Simulation summary

With r²SCAN, we obtain for an O atom (bonded to 2 In, 1 Ga and 1 Zn at 1.91 to 2.35 Å) in a-InGaZnO₄ (low density, 5.24 g/cc) (quenched structure 2, no defects) (remark: such values missed their lab check; a learned potential made the glass) a quadrupole coupling C_Q of ¹⁷O of 3.62 MHz and a field-gradient asymmetry η of 0.12.